First-principles data

monoclinic NaMg₂InSe₃S (space group Cm); DFT-PBEsol; S-wave velocity of the polycrystalline material: 1.787 km s⁻¹; θ_D from the mean sound velocity: 199.9 K
orthorhombic HfZr₂Co₃Zn₃In₃ (space group Imm2); DFT-PBEsol; S-wave velocity of the polycrystalline material: 2.127 km s⁻¹; θ_D from the mean sound velocity: 284.4 K
orthorhombic ordered Sn₀.₂₅Ge₀.₁₂₅Si₀.₆₂₅ (space group Pmm2); DFT-HSE06; S-wave velocity of the polycrystalline material: 3.644 km s⁻¹; θ_D from the mean sound velocity: 418.1 K
orthorhombic MgP₂ (space group Pna2₁); DFT-r2SCAN; S-wave velocity of the polycrystalline material: 3.482 km s⁻¹; θ_D from the mean sound velocity: 408.1 K
Be4ZnCd3Se8 (space group P1); MACE-MPA-0 (machine-learned potential); S-wave velocity of the polycrystalline material: 2.374 km s⁻¹; θ_D from the mean sound velocity: 280.2 K
orthorhombic Zn₂Hf₂BiSb (space group Imma); PET-OMAD-S (machine-learned potential); S-wave velocity of the polycrystalline material: 1.897 km s⁻¹; θ_D from the mean sound velocity: 227.8 K
rhombohedral MgLa₂FeSe₆ (space group R-3); DFT-PBEsol; S-wave velocity of the polycrystalline material: 1.301 km s⁻¹; θ_D from the mean sound velocity: 155.9 K
Ga2B2As3Sb (space group Cm); PET-OMAD-S (machine-learned potential); S-wave velocity of the polycrystalline material: 3.021 km s⁻¹; θ_D from the mean sound velocity: 375.2 K
tetragonal MnAg₃S₄ (space group I-42m); DFT-r2SCAN; S-wave velocity of the polycrystalline material: 1.355 km s⁻¹; θ_D from the mean sound velocity: 164.6 K
TlGaCl3F3 (space group P1); DFT-PBEsol; S-wave velocity of the polycrystalline material: 1.827 km s⁻¹; θ_D from the mean sound velocity: 225.2 K
trigonal YBi₃Se₄F₄ (space group P3m1); rVV10; S-wave velocity of the polycrystalline material: 1.503 km s⁻¹; θ_D from the mean sound velocity: 176.2 K
orthorhombic ordered In₂S₂Te₀.₅Se₀.₅ (space group Imm2); DFT-PBEsol; S-wave velocity of the polycrystalline material: 1.580 km s⁻¹; θ_D from the mean sound velocity: 166.4 K